PBE0-D3(BJ)//ωB97X-D3(BJ) run on splitting of a free CBrI2 molecule into neutral CBrI and I fragments (remark: not checked against measurements) finished: BDE(0 K) = 2.03 eV
DFT-r2SCAN run on amorphous In-Ga-O with In:Ga = 1:1, Ga atom (bonded to 4 O; 2.83 Å from the defect) at an O vacancy holding one H (charge +1; as H on metal; the missing O was bonded to 1 In and 2 Ga; nearest metals Ga at 1.8 Å, Ga at 2.2 Å, In at 2.5 Å, Ga at 2.8 Å and In at 3.6 Å) (remark: not checked against measurements; a learned potential made the glass; without the cell's charged background, about 0.2 eV higher per unit of positive charge; with the core hole its sign may differ) finished: initial-state Ga 1s binding energy relative to the average for gallium in the defect-free film = 0.17 eV, Ga 1s binding energy shift in the initial-state approximation, relative to the same atom without the defect = 0.03 eV
ωB97M-V//PBE0-D3(BJ) run on gas-phase reaction CrCp(CO)2(NO) → Cr(CO)2(NO) + Cp (remark: not checked against measurements; the functionals disagree widely; spin-contaminated) finished: bond dissociation enthalpy, ΔH_298 = 404.1 kJ mol⁻¹, Gibbs energy change on reaction at 298 K and 1 bar = 331 kJ mol⁻¹, Gibbs energy change on reaction at 500 K and 1 bar = 281 kJ mol⁻¹, Gibbs energy change on reaction at 700 K and 1 bar = 231 kJ mol⁻¹
rev-vdW-DF2 run on reaction Mo(N(CH3)2)4(g) + 16/3 O3(g) → Mo(s) + 8 CO2(g) + 12 H2(g) + 2 N2(g) (remark: this method missed its lab check, putting depositions too far uphill) finished: ΔE_rxn (electronic) = -35.77 eV, Gibbs reaction energy at 200 °C, all gases at 1 bar each = -47.30 eV, Gibbs reaction energy at 300 °C, all gases at 1 bar each = -49.25 eV, Gibbs reaction energy at 400 °C, all gases at 1 bar each = -51.23 eV
DFT-HSE06 run on 4H-silicon carbide, Ru incorporated on the Si sublattice, substitutional site 2b, coordination number 4 with C ligands, mean bond length at the site 1.89 Å (remark: less sure for a partly filled d or f shell; the host's gap may be too narrow) finished: (+/0) CTL above the VBM = 0.71 eV, donor ionization energy (+/0) = 2.43 eV, acceptor ionization energy (0/-) = 2.69 eV, (0/-) CTL below the CBM = 0.45 eV
r²SCAN + dilute-defect thermodynamics with r²SCAN vibrations run on cubic OsSi (osmium monosilicide) (Pm-3m), Os-on-Si antisite (remark: not checked against measurements; uses lower magnetic states in which it wasn't relaxed) finished: log10 of the equilibrium defect site fraction (per lattice site) at 400 °C, on-stoichiometry = -30.8, log₁₀ of the thermal-equilibrium defect concentration per lattice site at 400 °C for an 0.2 at.% Os excess = -22.6, log₁₀ of the thermal-equilibrium defect concentration per lattice site at 400 °C for an 0.2 at.% Si excess = -39.0
DFT (LDA) run on wurtzite AlN with Sc on 8.33% of the cation sites, stress-free, one quasi-random Al44Sc4N48 cell, single domain finished: stiffness coefficient C11 = 368 GPa, stiffness coefficient C12 = 148 GPa, stiffness coefficient C13 = 124 GPa, stiffness coefficient C33 = 315 GPa, stiffness coefficient C44 = 110 GPa
ωB97M-V//ωB97X-D3(BJ) run on gaseous WMe, name: methyltungsten (remark: not checked against measurements) finished: IP_vert = 7.40 eV, ionization energy (adiabatic) = 7.29 eV, vertical electron affinity EA_v = 0.89 eV, EA (adiabatic) = 0.91 eV, first VDE of the corresponding monoanion = 0.90 eV